DFT results

Q: What does PBEsol give for Pt substituting for Ir in SrIrZn2 [R3m] (1 in 8)?
A: The substitution energy is -1.18 eV.

Task: estimate the r2SCAN result for Pt-site Si in hexagonal SnPt (1 in every 16 substituted) (remark: doubtful).
Answer: substitution energy 2.25 eV

Task: estimate the r2SCAN result for Ag-site Co in chalcopyrite AGSe (1 in every 8 substituted).
Answer: substitution energy 0.96 eV

Task: estimate the HSE06 result for As-site S (site 2 of 2) in In7As2Sb5 [P1] (1 in every 4 substituted) (remark: doubtful).
Answer: substitution energy 0.19 eV

Q: What does PBEsol give for Sc substituting for Zr in BaZrO3 [Imma] (1 in 8)?
A: The substitution energy is 2.49 eV.

Q: What does LDA give for P-site Se in AlGa3P4 [I-42m] (1 in every 16 substituted) (remark: doubtful: it includes the strain energy of another functional's geometry)?
A: The substitution energy is 0.67 eV.

Q: What does HSE06 give for Ge-site Sn (5-fold site) in AlCu4Y2Ge3 [C222] (1 in every 9 substituted)?
A: The substitution energy is 0.57 eV.

Q: What does r2SCAN give for Ag-site In in Ag2Au3Ba3 [P21/m] (1 in every 8 substituted)?
A: The substitution energy is -0.13 eV.

Q: What does SOGGA give for Ga-site Si (13-fold site) in Ga3Co2V [P4/mmm] (1 in every 12 substituted) (remark: doubtful: it includes the strain energy of another functional's geometry)?
A: The substitution energy is -0.48 eV.

Q: What does HSE06 give for Te-site Sb in Na3TeH [P63/mmc] (1 in every 6 substituted) (remark: doubtful: it includes the strain energy of another functional's geometry)?
A: The substitution energy is 2.62 eV.

Task: estimate the PET-OMat-S (machine-learned potential) result for Pt substituting for Al in Mn2CoAl [F-43m] (1 in 8).
Answer: substitution energy 1.57 eV

Q: What does HSE06 give for Zn-site Cu in ZnCaGe [P63/mmc] (1 in every 8 substituted)?
A: The substitution energy is 0.23 eV.

Task: estimate the SOGGA result for Au-site In in AuNiY [P21/c] (1 in every 8 substituted) (remark: doubtful: it includes the strain energy of another functional's geometry).
Answer: substitution energy 0.33 eV

Task: estimate the N12 result for Ca-site Zr (next to 4 Ag and 4 Zn) in ZnAg2Ca3 [P4/mmm] (1 in every 12 substituted) (remark: doubtful: it includes the strain energy of another functional's geometry).
Answer: substitution energy 0.21 eV

Q: What does r2SCAN give for Al-site Cu in Al12W [Im-3] (1 in every 48 substituted) (remark: doubtful)?
A: The substitution energy is 0.50 eV.

Q: What does HSE06 give for Ir-site Li in IrNb3 [Pm-3n] (1 in every 8 substituted)?
A: The substitution energy is 4.11 eV.

Q: What does SevenNet-0 (machine-learned potential) give for Mg-site Al in PtMg2 [I4/mcm] (1 in every 16 substituted)?
A: The substitution energy is -0.35 eV.

Q: What does HSE06 give for In-site Cd (5-fold site) in Ga4In7Sr3 [P-1] (1 in every 14 substituted)?
A: The substitution energy is 0.08 eV.

Task: estimate the r²SCAN+rVV10 result for P-site Ge in Al5GaPAs5 [Pmm2] (1 in every 4 substituted).
Answer: substitution energy 2.11 eV

Task: estimate the HSE06 result for Te-site Cl in zinc-blende magnesium telluride (1 in every 16 substituted) (remark: doubtful: it includes the strain energy of another functional's geometry).
Answer: substitution energy 1.06 eV

Q: What does MACE-MPA-0 (machine-learned potential) give for Ba-site Rb in CuBa2N2 [I4/mmm] (1 in every 10 substituted)?
A: The substitution energy is 2.32 eV.

Task: estimate the r²SCAN+rVV10 result for Pb substituting for Lu in LiLuC2O6 [R-3] (1 in 4).
Answer: substitution energy 7.73 eV

Q: What does PBEsol give for Zn-site Ga (site 2 of 4) in Zn7BeTe8 [Amm2] (1 in every 14 substituted)?
A: The substitution energy is 0.99 eV.

Task: estimate the LDA result for Ga-site Ge in AlGa2In3As6 [Pmm2] (1 in every 4 substituted) (remark: doubtful).
Answer: substitution energy 1.07 eV